Relaxed structures from a DFT study of these cases:
- an O vacancy with added H near the interface of SiO2 on the polar faces of 4H-SiC
- an O vacancy near the interface of SiO2 on the polar faces of 4H-SiC

They can include metastable forms and reference structures, such as a clean host or a free molecule. Learned potentials proposed many of the starting structures, and made any amorphous part.

A periodic cell (C91H9O62Si120, charge +2, net moment 1 μB), relaxed in r2SCAN:
282
Lattice="11.0972 0 0 -0.4268 11.089 0 -0.8096 0.6209 25.9901" pbc="T T T"
C 4.019 4.647 0.48
C 0.863 5.354 0.53
C 4.907 1.653 0.639
C 3.17 7.664 0.578
C 10.832 0.126 0.749
C 7.945 1.056 0.72
C 1.853 2.418 0.742
C 6.146 6.867 0.697
C 8.265 9.042 0.699
C 2.299 10.6 0.749
C 9.974 3.062 0.813
C 7.004 3.906 0.765
C 0.166 8.303 0.797
C 5.292 9.836 0.779
C 9.155 6.054 0.863
Si 2.688 5.884 1.063
Si 3.601 2.915 1.226
Si 6.571 2.189 1.328
Si 0.576 3.639 1.324
Si 5.704 5.144 1.283
Si 7.835 7.332 1.343
Si 4.869 8.1 1.324
Si 1.887 8.848 1.315
Si 7.018 10.33 1.264
Si 1.437 0.689 1.375
Si 8.687 4.324 1.431
Si -0.253 6.606 1.447
Si 9.964 9.514 1.379
Si 4.019 11.063 1.357
Si 9.601 1.361 1.513
C 3.595 2.914 3.148
C 2.713 5.864 3.06
C 1.445 0.69 3.248
C 6.574 2.159 3.219
C 0.594 3.648 3.212
C 5.7 5.121 3.18
C 7.857 7.327 3.225
C 4.859 8.085 3.203
C 1.887 8.824 3.208
C 7.018 10.324 3.184
C 4.014 11.051 3.233
C 9.579 1.398 3.334
C 8.702 4.355 3.284
C -0.243 6.588 3.285
C 9.981 9.536 3.254
Si 3.163 1.195 3.846
Si 5.285 3.397 3.829
Si 2.315 4.152 3.79
Si 4.415 6.353 3.791
Si 1.479 7.09 3.831
Si 6.571 8.581 3.827
Si 6.149 0.439 3.852
Si 0.191 1.923 3.898
Si 8.268 2.637 3.897
Si 10.418 4.86 3.885
Si 7.407 5.606 3.852
Si 9.558 7.82 3.883
Si 3.586 9.321 3.852
Si 0.6 10.043 3.868
Si 8.705 10.76 3.899
C 6.148 0.425 5.745
C 3.162 1.184 5.748
C 5.29 3.388 5.73
C 2.318 4.14 5.71
C 7.416 5.606 5.741
C 4.425 6.351 5.704
C 1.473 7.085 5.73
C 6.568 8.574 5.726
C 3.585 9.314 5.746
C 0.18 1.916 5.776
C 8.271 2.636 5.771
C 10.42 4.86 5.761
C 9.563 7.817 5.763
C 0.601 10.041 5.762
C 8.704 10.764 5.776
Si 5.702 5.119 6.349
Si 1.46 0.681 6.391
Si 9.559 1.406 6.381
Si 6.561 2.143 6.374
Si 3.589 2.904 6.373
Si 0.619 3.642 6.372
Si 8.703 4.369 6.366
Si 2.739 5.854 6.368
Si -0.236 6.588 6.362
Si 7.842 7.336 6.358
Si 4.861 8.073 6.357
Si 1.887 8.808 6.379
Si 9.992 9.541 6.394
Si 6.993 10.285 6.39
Si 4.015 11.034 6.381
C 8.706 4.366 8.244
C 5.7 5.121 8.235
C -0.235 6.591 8.24
C 7.838 7.341 8.233
C 1.454 0.68 8.283
C 9.555 1.4 8.255
C 6.556 2.134 8.256
C 3.588 2.896 8.275
C 0.622 3.638 8.253
C 2.735 5.85 8.269
C 4.862 8.071 8.255
C 1.883 8.805 8.271
C 9.989 9.544 8.277
C 6.99 10.288 8.281
C 4.01 11.029 8.278
Si 6.968 3.864 8.835
Si 9.141 6.122 8.825
Si 7.852 0.923 8.915
Si 4.858 1.658 8.937
Si 1.888 2.407 8.923
Si 10.017 3.114 8.852
Si 4.01 4.615 8.915
Si 1.032 5.354 8.91
Si 6.141 6.837 8.886
Si 3.167 7.572 8.913
Si 0.178 8.307 8.9
Si 8.276 9.052 8.902
Si 5.286 9.789 8.918
Si 2.309 10.529 8.911
Si -0.684 11.273 8.909
C 10.028 3.099 10.716
C 6.957 3.854 10.686
C 9.137 6.126 10.674
C 7.853 0.928 10.825
C 1.882 2.415 10.828
C 4.012 4.615 10.822
C 1.027 5.349 10.819
C 6.14 6.835 10.782
C 3.168 7.573 10.819
C 0.168 8.301 10.79
C 8.271 9.05 10.795
C 5.283 9.789 10.822
C 2.3 10.529 10.799
C -0.693 11.281 10.799
C 4.853 1.656 10.865
Si 8.698 4.367 11.108
Si 1.444 0.683 11.418
Si 5.741 5.101 11.397
Si -0.286 6.569 11.407
Si 7.852 7.308 11.396
Si 1.868 8.807 11.426
Si 9.985 9.55 11.406
Si 6.992 10.286 11.446
Si 9.558 1.433 11.466
Si 6.577 2.171 11.459
Si 3.573 2.909 11.509
Si 0.577 3.63 11.468
Si 2.736 5.852 11.464
Si 4.873 8.068 11.471
Si 3.991 11.004 11.483
C 8.72 4.332 12.832
C 1.452 0.678 13.272
C 5.793 5.078 13.275
C -0.31 6.534 13.305
C 7.878 7.268 13.289
C 1.853 8.796 13.298
C 9.991 9.559 13.272
C 6.997 10.277 13.329
C 9.56 1.451 13.439
C 6.594 2.174 13.39
C 0.541 3.626 13.416
C 2.759 5.859 13.367
C 4.895 8.054 13.41
C 3.991 10.978 13.399
C 3.558 2.92 13.467
Si 7.61 5.44 13.813
Si 8.327 2.879 13.899
Si 10.169 4.796 13.867
Si 4.528 6.299 13.937
Si 1.394 7.075 13.911
Si 9.57 7.817 13.863
Si 0.591 10.046 13.899
Si 8.702 10.777 13.946
Si 6.139 0.421 13.967
Si 3.137 1.147 13.976
Si 0.2 1.875 14.01
Si 5.322 3.412 13.976
Si 6.636 8.527 13.976
Si 3.529 9.215 14.046
Si 2.22 4.196 14.056
C 8.689 4.412 15.158
H 1.229 7.149 15.357
O 9.512 7.948 15.491
O 0.644 10.21 15.542
O 6.016 0.392 15.576
O 2.932 1.022 15.606
O 5.488 3.622 15.605
O 4.765 6.159 15.563
O 6.963 8.561 15.605
O 8.706 10.52 15.575
O 0.407 1.658 15.666
O 1.961 4.472 15.669
O 3.3 8.93 15.658
Si 8.46 9.008 16.148
Si 1.506 0.539 16.239
H 8.666 4.454 16.244
Si 5.158 4.91 16.535
Si 6.193 0.702 17.137
H 10.383 1.729 17.1
Si 2.369 5.122 17.108
O 2.402 6.736 17.101
Si 3.05 8.228 17.12
O 7.424 1.737 17.277
O 3.85 4.559 17.418
O 4.865 1.419 17.736
O 6.246 5.275 17.666
O 8.726 8.953 17.716
O 4.512 8.144 17.79
O 1.187 11.49 17.839
O 6.055 10.365 17.861
O 9.988 1.489 17.951
O 2.063 9.092 18.069
O 1.476 4.557 18.338
Si 8.567 2.1 18.357
O 8.674 3.725 18.487
Si 5.55 9.031 18.639
O 8.913 6.449 18.651
Si 8.362 7.955 18.93
Si 1.448 10.306 18.947
Si 4.547 2.179 19.134
O 6.752 8.032 19.051
O 2.978 2.55 19.249
Si 5.853 5.016 19.26
O 5.466 3.456 19.405
Si 8.661 5.044 19.426
Si 1.862 3.632 19.621
O 8.115 1.386 19.744
O 0.041 9.982 19.667
H 4.803 5.902 19.752
O 4.823 9.523 19.982
O 0.502 2.902 20.136
O 7.211 5.2 20.128
O 2.475 10.652 20.174
O 4.956 1.133 20.287
O 9.035 8.519 20.276
O 9.787 4.821 20.569
Si 4.03 10.739 20.664
Si 10.062 9.636 20.818
O 2.376 4.53 20.905
Si 8.61 1.097 21.247
Si -0.577 3.514 21.165
O 9.209 10.927 21.313
O 9.457 2.433 21.685
O 1.024 6.614 21.72
O -0.265 8.956 22.086
O 7.306 0.9 22.201
Si 1.588 5.159 22.163
O 4.475 10.646 22.22
O 0.289 4.133 22.452
Si 0.361 7.656 22.767
Si 5.586 11.478 23.064
H -0.842 4.217 23.503
O 2.385 5.353 23.561
O -0.734 6.797 23.615
O 5.199 1.508 23.88
O 1.463 7.991 23.878
O 4.205 3.723 24.223
O 9.58 4.441 24.244
O 9.812 1.996 24.285
O 4.967 6.063 24.26
O 6.792 8.171 24.332
O 4.107 8.395 24.281
O 2.48 10.257 24.35
O 8.726 10.345 24.326
O 6.161 10.584 24.272
O 0.017 11.202 24.324
O 2.567 1.694 24.368
Si 3.639 5.161 24.598
Si 4.066 2.227 24.745
Si 2.597 8.701 24.744
Si 5.365 7.533 24.823
Si 7.332 9.65 24.835
Si 1.505 11.393 24.902
Si 9.65 11.58 24.878
Si 10.042 5.995 24.953
Si 8.911 3.048 25.119
O 7.512 2.122 25.298
O 8.564 6.494 25.416
H 1.004 3.022 25.634
H 6.25 4.518 25.66
H -0.671 8.878 25.69
H 4.469 10.48 25.677

A periodic cell (C91H9O62Si120, charge +2, net moment 1 μB), relaxed in r2SCAN:
282
Lattice="11.0972 0 0 -0.4268 11.089 0 -0.8096 0.6209 25.9901" pbc="T T T"
C 4.06 4.648 0.523
C 4.921 1.652 0.612
C 3.159 7.639 0.642
C 10.829 0.135 0.736
C 7.933 1.041 0.749
C 1.88 2.391 0.715
C 9.985 3.083 0.712
C 6.145 6.872 0.698
C 8.256 9.045 0.691
C 2.302 10.567 0.727
C 7.018 3.9 0.772
C 1.021 5.355 0.849
C 9.164 6.076 0.833
C 0.169 8.313 0.78
C 5.286 9.826 0.77
Si 3.613 2.895 1.239
Si 2.764 5.878 1.221
Si 0.601 3.606 1.3
Si 5.741 5.145 1.326
Si 7.011 10.33 1.288
Si 4.018 11.056 1.349
Si 1.445 0.674 1.363
Si 6.575 2.182 1.357
Si 8.718 4.321 1.397
Si -0.219 6.609 1.418
Si 7.835 7.351 1.36
Si 4.871 8.105 1.351
Si 1.877 8.841 1.352
Si 9.966 9.523 1.372
Si 9.616 1.379 1.485
C 3.612 2.911 3.148
C 2.765 5.864 3.148
C 1.46 0.684 3.235
C 6.581 2.164 3.229
C 0.611 3.633 3.206
C 8.729 4.368 3.25
C 5.726 5.125 3.2
C 7.869 7.333 3.226
C 4.874 8.088 3.218
C 1.896 8.822 3.224
C 9.991 9.541 3.243
C 7.024 10.325 3.189
C 4.024 11.051 3.222
C 9.594 1.411 3.307
C -0.231 6.595 3.273
Si 2.332 4.139 3.815
Si 4.456 6.36 3.848
Si 6.586 8.588 3.849
Si 6.159 0.442 3.865
Si 3.175 1.19 3.854
Si 0.205 1.915 3.901
Si 8.288 2.645 3.892
Si 5.301 3.398 3.851
Si 10.443 4.861 3.88
Si 7.437 5.608 3.864
Si 1.49 7.09 3.858
Si 9.575 7.826 3.89
Si 3.599 9.324 3.869
Si 0.609 10.045 3.879
Si 8.719 10.769 3.896
C 6.163 0.428 5.748
C 3.179 1.184 5.748
C 5.306 3.393 5.74
C 2.336 4.136 5.72
C 7.44 5.607 5.742
C 4.454 6.356 5.735
C 1.488 7.087 5.742
C 6.587 8.577 5.735
C 0.197 1.915 5.773
C 8.291 2.644 5.762
C 10.441 4.862 5.753
C 9.581 7.821 5.763
C 3.603 9.316 5.754
C 0.616 10.044 5.764
C 8.72 10.771 5.768
Si 1.476 0.683 6.402
Si 9.576 1.41 6.387
Si 6.58 2.148 6.384
Si 3.606 2.903 6.389
Si 0.635 3.641 6.382
Si 8.726 4.372 6.376
Si 5.728 5.121 6.372
Si 2.758 5.855 6.386
Si -0.221 6.59 6.375
Si 7.862 7.339 6.371
Si 4.881 8.081 6.383
Si 1.902 8.812 6.394
Si 10.007 9.547 6.402
Si 7.012 10.292 6.401
Si 4.031 11.038 6.396
C 8.73 4.368 8.246
C 5.726 5.121 8.246
C -0.215 6.592 8.245
C 7.861 7.342 8.239
C 1.476 0.682 8.286
C 9.576 1.403 8.254
C 6.58 2.137 8.259
C 3.61 2.896 8.282
C 0.642 3.639 8.254
C 2.757 5.851 8.277
C 4.885 8.075 8.268
C 1.904 8.808 8.277
C 10.009 9.546 8.28
C 7.013 10.291 8.285
C 4.032 11.032 8.285
Si 6.992 3.868 8.846
Si 9.161 6.124 8.836
Si 7.874 0.928 8.922
Si 4.88 1.662 8.945
Si 1.907 2.411 8.93
Si 10.038 3.117 8.857
Si 4.032 4.618 8.925
Si 1.051 5.356 8.917
Si 6.163 6.841 8.899
Si 3.186 7.576 8.924
Si 0.195 8.311 8.908
Si 8.295 9.056 8.911
Si 5.307 9.795 8.93
Si 2.328 10.534 8.921
Si -0.666 11.277 8.914
C 10.051 3.102 10.716
C 6.985 3.855 10.694
C 9.162 6.126 10.682
C 7.878 0.929 10.829
C 1.907 2.416 10.833
C 4.038 4.616 10.829
C 1.051 5.35 10.824
C 6.166 6.837 10.792
C 3.192 7.575 10.826
C 0.193 8.303 10.796
C 8.296 9.052 10.802
C 5.31 9.791 10.831
C 2.325 10.531 10.806
C -0.668 11.282 10.804
C 4.88 1.658 10.87
Si 8.732 4.361 11.116
Si 1.471 0.682 11.421
Si 5.771 5.099 11.402
Si -0.258 6.568 11.409
Si 7.882 7.306 11.402
Si 1.896 8.806 11.429
Si 10.013 9.55 11.408
Si 9.587 1.432 11.463
Si 6.606 2.169 11.461
Si 3.601 2.907 11.507
Si 0.603 3.628 11.466
Si 2.764 5.85 11.465
Si 4.902 8.067 11.475
Si 7.022 10.285 11.45
Si 4.02 11.005 11.486
C 8.74 4.342 12.84
C 1.477 0.681 13.279
C 5.816 5.083 13.284
C -0.283 6.537 13.31
C 7.902 7.275 13.299
C 1.881 8.799 13.305
C 10.017 9.562 13.279
C 7.024 10.28 13.338
C 9.585 1.456 13.443
C 6.62 2.177 13.395
C 0.566 3.629 13.422
C 2.785 5.861 13.372
C 4.921 8.057 13.419
C 4.019 10.983 13.408
C 3.585 2.922 13.47
Si 7.638 5.442 13.815
Si 8.356 2.882 13.897
Si 10.197 4.797 13.867
Si 4.555 6.301 13.938
Si 1.422 7.075 13.91
Si 9.599 7.818 13.863
Si 0.619 10.046 13.898
Si 8.731 10.781 13.946
Si 6.17 0.424 13.967
Si 3.165 1.149 13.974
Si 0.225 1.877 14.006
Si 5.349 3.412 13.973
Si 2.251 4.195 14.048
Si 6.665 8.529 13.98
Si 3.559 9.218 14.043
C 8.72 4.41 15.165
H 1.263 7.148 15.358
O 9.545 7.949 15.497
O 0.676 10.207 15.548
O 6.057 0.4 15.585
O 2.96 1.03 15.611
O 5.512 3.617 15.611
O 4.79 6.161 15.574
O 6.993 8.566 15.618
O 8.737 10.524 15.584
O 0.426 1.656 15.673
O 2.009 4.469 15.673
O 3.339 8.939 15.667
Si 8.493 9.01 16.145
Si 1.533 0.542 16.228
H 8.702 4.451 16.251
Si 5.194 4.908 16.532
Si 6.235 0.716 17.137
H 10.408 1.691 17.094
Si 2.416 5.127 17.098
O 2.446 6.74 17.119
Si 3.09 8.235 17.117
O 7.46 1.759 17.297
O 3.893 4.566 17.439
O 4.906 1.43 17.75
O 6.287 5.268 17.672
O 8.767 8.946 17.721
O 4.545 8.165 17.816
O 1.213 11.493 17.838
O 6.095 10.387 17.886
O 10.031 1.498 17.968
O 2.095 9.088 18.078
O 1.514 4.565 18.336
Si 8.61 2.107 18.368
O 8.731 3.727 18.546
O 8.959 6.445 18.699
Si 5.591 9.049 18.653
Si 8.402 7.955 18.933
Si 1.49 10.314 18.933
Si 4.586 2.187 19.141
O 6.795 8.048 19.076
O 3.009 2.542 19.267
Si 5.884 5.026 19.258
O 5.486 3.472 19.437
Si 8.695 5.044 19.476
Si 1.899 3.635 19.603
O 0.093 9.987 19.691
O 8.148 1.389 19.755
H 4.843 5.924 19.75
O 4.88 9.537 20.015
O 0.541 2.958 20.178
O 7.233 5.21 20.153
O 2.514 10.66 20.166
O 4.994 1.147 20.303
O 9.091 8.508 20.291
O 9.793 4.834 20.664
Si 4.062 10.752 20.667
Si 10.089 9.659 20.807
O 2.469 4.57 20.877
Si -0.538 3.529 21.244
Si 8.644 1.106 21.251
O 9.229 10.923 21.322
O 9.517 2.41 21.702
O 1.036 6.626 21.729
Si 1.601 5.145 22.078
O -0.245 8.986 22.122
O 7.34 0.9 22.208
O 4.468 10.674 22.243
O 0.391 4.148 22.486
Si 0.211 7.599 22.716
Si 5.592 11.531 23.047
O 10.012 6.686 23.217
O 2.434 5.558 23.557
O 5.238 1.637 23.794
H 1.958 6.435 23.829
O 8.612 4.393 23.977
O 1.23 7.682 24.029
O 3.941 3.699 24.142
Si 9.114 5.872 24.203
O 2.644 1.515 24.316
O 9.705 2.054 24.282
O 5.063 5.988 24.299
O 3.909 8.165 24.27
O 6.679 8.233 24.282
O 2.213 10.034 24.259
O 8.668 10.396 24.316
O 6.099 10.644 24.296
O -0.045 11.289 24.298
Si 4.059 2.198 24.717
Si 3.717 5.153 24.698
Si 5.308 7.523 24.836
Si 2.44 8.561 24.815
Si 7.278 9.702 24.836
Si 1.451 11.307 24.881
Si 9.593 11.648 24.869
Si 8.704 3.072 25.036
O 7.38 2.11 25.322
O 8.552 6.75 25.357
H 1.026 2.986 25.607
H 6.238 4.499 25.668
H -0.66 8.904 25.673
H 4.46 10.453 25.667

A periodic cell (C91H9O62Si120, charge +1), relaxed in r2SCAN:
282
Lattice="11.0972 0 0 -0.4268 11.089 0 -0.8096 0.6209 25.9901" pbc="T T T"
C 0.847 5.333 0.447
C 4.041 4.637 0.488
C 4.924 1.64 0.631
C 3.176 7.637 0.622
C 7.953 1.043 0.726
C 1.876 2.396 0.724
C 6.155 6.862 0.701
C 8.272 9.029 0.705
C 2.317 10.568 0.731
C 10.843 0.109 0.758
C 9.987 3.034 0.819
C 7.016 3.892 0.77
C 0.177 8.294 0.797
C 5.297 9.816 0.773
C 9.153 6.066 0.859
Si 2.696 5.84 1.096
Si 3.616 2.896 1.226
Si 6.588 2.175 1.342
Si 0.585 3.617 1.291
Si 5.724 5.131 1.298
Si 1.884 8.838 1.341
Si 7.031 10.324 1.272
Si 1.45 0.672 1.365
Si 8.71 4.311 1.419
Si -0.243 6.585 1.415
Si 7.844 7.329 1.369
Si 4.891 8.088 1.352
Si 9.975 9.504 1.387
Si 4.031 11.05 1.354
Si 9.617 1.352 1.511
C 3.611 2.904 3.145
C 2.723 5.848 3.066
C 1.464 0.678 3.239
C 6.586 2.153 3.226
C 0.613 3.64 3.193
C 5.716 5.114 3.187
C 7.866 7.323 3.239
C 4.873 8.077 3.215
C 1.899 8.815 3.217
C 7.028 10.315 3.187
C 4.028 11.041 3.228
C 9.592 1.386 3.334
C 8.719 4.354 3.275
C -0.224 6.576 3.265
C 9.994 9.525 3.257
Si 3.178 1.185 3.849
Si 5.301 3.388 3.838
Si 2.327 4.134 3.794
Si 4.432 6.342 3.803
Si 1.486 7.078 3.836
Si 6.588 8.577 3.846
Si 6.165 0.433 3.86
Si 0.206 1.915 3.891
Si 8.288 2.631 3.898
Si 10.438 4.851 3.878
Si 7.427 5.598 3.862
Si 9.577 7.807 3.885
Si 3.6 9.315 3.863
Si 0.611 10.037 3.876
Si 8.72 10.752 3.906
C 6.165 0.421 5.748
C 3.18 1.179 5.747
C 5.307 3.384 5.734
C 2.336 4.133 5.709
C 7.434 5.601 5.745
C 4.442 6.346 5.709
C 1.49 7.08 5.73
C 6.585 8.571 5.736
C 0.199 1.911 5.769
C 8.29 2.634 5.77
C 10.439 4.854 5.755
C 9.582 7.81 5.763
C 3.602 9.31 5.751
C 0.618 10.038 5.765
C 8.72 10.758 5.779
Si 1.477 0.679 6.396
Si 9.577 1.402 6.383
Si 6.579 2.142 6.38
Si 3.606 2.9 6.379
Si 0.636 3.637 6.374
Si 8.723 4.365 6.372
Si 5.721 5.116 6.358
Si 2.755 5.849 6.375
Si -0.219 6.582 6.368
Si 7.861 7.332 6.366
Si 4.877 8.071 6.368
Si 1.903 8.804 6.386
Si 10.008 9.536 6.4
Si 7.01 10.283 6.4
Si 4.032 11.033 6.389
C 8.73 4.365 8.245
C 5.722 5.119 8.239
C -0.213 6.588 8.242
C 7.861 7.339 8.238
C 1.476 0.679 8.284
C 9.578 1.399 8.254
C 6.578 2.134 8.259
C 3.61 2.893 8.277
C 0.643 3.635 8.251
C 2.756 5.848 8.272
C 4.883 8.069 8.261
C 1.904 8.803 8.274
C 10.01 9.541 8.281
C 7.012 10.287 8.287
C 4.032 11.028 8.283
Si 6.991 3.866 8.839
Si 9.162 6.121 8.831
Si 7.874 0.926 8.918
Si 4.88 1.66 8.94
Si 1.908 2.409 8.925
Si 10.039 3.114 8.852
Si 4.031 4.615 8.918
Si 1.051 5.353 8.912
Si 6.162 6.838 8.891
Si 3.186 7.572 8.917
Si 0.197 8.307 8.905
Si 8.295 9.053 8.909
Si 5.306 9.791 8.924
Si 2.329 10.53 8.916
Si -0.665 11.273 8.911
C 10.052 3.103 10.713
C 6.985 3.857 10.69
C 9.163 6.127 10.679
C 7.879 0.93 10.828
C 1.907 2.416 10.831
C 4.038 4.616 10.825
C 1.052 5.349 10.822
C 6.166 6.837 10.788
C 3.193 7.574 10.823
C 0.194 8.302 10.794
C 8.297 9.052 10.802
C 5.309 9.791 10.828
C 2.327 10.531 10.805
C -0.667 11.281 10.802
C 4.88 1.658 10.868
Si 8.733 4.362 11.111
Si 1.473 0.682 11.418
Si 5.771 5.1 11.396
Si -0.256 6.568 11.406
Si 7.882 7.306 11.398
Si 1.898 8.806 11.427
Si 10.015 9.55 11.406
Si 7.021 10.286 11.448
Si 9.588 1.433 11.459
Si 6.606 2.171 11.455
Si 3.601 2.908 11.505
Si 0.605 3.629 11.464
Si 2.765 5.85 11.462
Si 4.902 8.067 11.471
Si 4.022 11.005 11.485
C 8.741 4.345 12.836
C 1.479 0.683 13.276
C 5.817 5.086 13.278
C -0.282 6.54 13.309
C 7.903 7.278 13.297
C 1.882 8.802 13.303
C 10.019 9.565 13.276
C 7.024 10.286 13.338
C 9.587 1.459 13.44
C 6.622 2.183 13.388
C 0.568 3.632 13.421
C 2.786 5.865 13.369
C 4.922 8.061 13.416
C 4.023 10.987 13.41
C 3.586 2.926 13.47
Si 7.638 5.444 13.811
Si 8.358 2.885 13.892
Si 10.198 4.799 13.864
Si 4.557 6.304 13.934
Si 1.424 7.079 13.909
Si 9.599 7.821 13.862
Si 0.621 10.05 13.898
Si 8.733 10.785 13.942
Si 6.174 0.435 13.972
Si 3.166 1.153 13.974
Si 0.228 1.88 14.005
Si 5.351 3.418 13.97
Si 6.666 8.534 13.979
Si 3.561 9.223 14.043
Si 2.252 4.2 14.052
C 8.72 4.412 15.161
H 1.265 7.151 15.357
O 9.544 7.955 15.495
O 0.677 10.214 15.547
O 6.073 0.446 15.591
O 2.962 1.032 15.609
O 5.518 3.626 15.605
O 4.798 6.168 15.566
O 6.996 8.574 15.616
O 8.741 10.531 15.578
O 0.432 1.663 15.669
O 2.008 4.483 15.674
O 3.338 8.951 15.665
Si 8.497 9.019 16.146
Si 1.535 0.548 16.234
H 8.7 4.453 16.247
Si 5.2 4.917 16.529
H 10.406 1.735 17.095
Si 2.418 5.138 17.105
O 2.459 6.754 17.111
Si 3.099 8.249 17.121
Si 6.237 0.754 17.152
O 7.457 1.797 17.338
O 3.897 4.574 17.427
O 6.295 5.284 17.659
O 8.778 8.97 17.718
O 4.897 1.454 17.757
O 4.562 8.184 17.799
O 1.222 11.5 17.841
O 6.102 10.412 17.874
O 10.03 1.522 17.962
O 2.112 9.105 18.087
O 1.52 4.589 18.34
Si 8.624 2.148 18.397
O 8.756 3.768 18.557
Si 5.601 9.072 18.642
O 8.977 6.487 18.717
Si 8.414 7.993 18.946
Si 1.507 10.331 18.95
O 6.804 8.075 19.064
Si 4.579 2.22 19.151
O 3.01 2.59 19.291
Si 5.899 5.049 19.253
O 5.502 3.495 19.424
Si 8.719 5.084 19.5
Si 1.904 3.697 19.647
H 4.852 5.949 19.727
O 0.113 10.006 19.708
O 8.188 1.433 19.79
O 4.881 9.561 19.993
O 7.242 5.24 20.144
O 0.543 3.013 20.203
O 2.534 10.684 20.176
O 5.003 1.176 20.305
O 9.081 8.582 20.295
O 9.815 4.896 20.677
Si 4.088 10.777 20.671
Si -0.991 9.699 20.834
O 2.477 4.646 20.88
Si 8.69 1.169 21.292
Si -0.504 3.613 21.298
O 9.284 10.988 21.353
O 9.537 2.486 21.739
O 1.114 6.71 21.751
O -0.242 8.995 22.135
O 7.376 0.932 22.232
Si 1.691 5.223 22.165
O 4.529 10.678 22.232
O 0.444 4.223 22.495
Si 0.217 7.603 22.721
Si 5.641 11.521 23.071
O 2.498 5.526 23.547
O -0.86 6.721 23.508
O 5.246 1.564 23.856
O 1.229 7.843 24.139
O 4.101 3.699 24.191
O 9.18 4.468 24.24
O 2.633 1.578 24.338
O 9.775 2.004 24.312
O 5.062 6.003 24.3
O 6.737 8.213 24.295
O 4.025 8.255 24.256
O 2.329 10.109 24.251
O 8.723 10.346 24.332
O 6.166 10.621 24.299
O -0.007 11.224 24.319
Si 3.683 5.166 24.613
Si 4.083 2.206 24.741
Si 9.827 5.862 24.825
H 0.941 7.147 24.783
Si 5.373 7.503 24.832
Si 2.597 8.656 24.836
Si 7.328 9.659 24.844
Si 1.487 11.336 24.884
Si 9.628 11.604 24.889
Si 8.854 3.098 25.085
O 7.472 2.139 25.317
O 8.554 6.697 25.407
H 1.023 3 25.615
H 6.26 4.499 25.667
H -0.679 8.898 25.691
H 4.488 10.46 25.669
